DFT results

Task: estimate the r2SCAN result for Mn5TiW4 [Cmmm, no. 65].
Answer: maximum atomic magnetic moment μ_max 3.90 Bohr magnetons, μ_0M_s 0.00 T and abs(P(EF)) 0.00 %

Task: estimate the r2SCAN result for CrN12Ta11 [P-62m, no. 189].
Answer: maximum atomic magnetic moment μ_max 1.74 Bohr magnetons, μ_0M_s 0.00 T, abs(P(EF)) 0.00 % and ferromagnetic stabilization energy relative to the lowest competing magnetic order -27 meV per magnetic atom

Task: estimate the r2SCAN result for BFeNi [Fmmm, no. 69].
Answer: maximum atomic magnetic moment μ_max 2.33 Bohr magnetons, μ_0M_s 1.10 T, abs(P(EF)) 50 % and ferromagnetic stabilization energy relative to the lowest competing magnetic order 56 meV per magnetic atom

Task: estimate the r2SCAN result for Fe3Co4Si [P4/mbm].
Answer: maximum atomic magnetic moment μ_max 3.12 Bohr magnetons, μ_0M_s 2.02 T, abs(P(EF)) 4 % and ferromagnetic stabilization energy relative to the lowest competing magnetic order 174.9 meV per magnetic atom

Task: estimate the r2SCAN result for Cu2O6Ru [P2/m, no. 10].
Answer: maximum atomic magnetic moment μ_max 0.66 Bohr magnetons, μ_0M_s 0.00 T, abs(P(EF)) 0.00 % and ferromagnetic stabilization energy relative to the lowest competing magnetic order -31 meV per magnetic atom

Task: estimate the SCAN result for MnTiN2 [P2/c].
Answer: maximum atomic magnetic moment μ_max 3.90 Bohr magnetons, μ_0M_s 0.00 T, abs(P(EF)) 0.00 % and ferromagnetic stabilization energy relative to the lowest competing magnetic order -65 meV per magnetic atom

Q: What does r2SCAN give for FeMn3NiSi5 [P212121, no. 19]?
A: The maximum atomic magnetic moment μ_max is 2.10 Bohr magnetons, the μ_0M_s is 0.00 T, the abs(P(EF)) is 0.00 % and the ferromagnetic stabilization energy relative to the lowest competing magnetic order is -10 meV per magnetic atom.

Q: What does r2SCAN give for Nb2Sr [Pmma, no. 51] (remark: the magnetic order is undecided)?
A: The maximum atomic magnetic moment μ_max is 0.07 Bohr magnetons and the μ_0M_s is 0.01 T.